DFT results

compound  symmetry  case  theory  median of the optical transition energies [eV]
Hf3TiSe8  R-3m  on the lattice of Hf3ZrSe8  r2SCAN+D3(BJ)  2.962
monoclinic Ag2InGaGeO6  C2, #5  -  GGA-PBEsol  6.838